Computed values

crystal & system & theory & remark & result \\
\hline
SiCl4/α-cristobalite SiO2(101) with 4.9 NH2 nm⁻² & 0.61 intact molecules per nm² & r2SCAN+rVV10 & the surface is metastable, as it has a lower form & minimum Si-N distance between adsorbate Si and surface N 1.98 angstrom; maximum change in Si–Cl bond length upon adsorption 0.106 angstrom \\
amorphous InGaZnO4 cooled from the melt at 3 K/ps & O atom (bonded to 4 In; 3.32 Å from the defect) at interstitial H (charge +1; as a hydroxyl; nearest metals Ga at 2.5 Å, Ga at 2.6 Å, In at 2.6 Å, In at 2.7 Å and In at 2.7 Å) & r²SCAN & not checked against measurements; a learned potential made the glass; without the cell's charged background, about 0.2 eV higher per unit of positive charge; with the core hole its sign may differ & O 1s binding energy shift without final-state effects, relative to the O average in the defect-free film 0.04 eV; initial-state O 1s core-level binding energy shift relative to the same atom in the defect-free structure 0.16 eV \\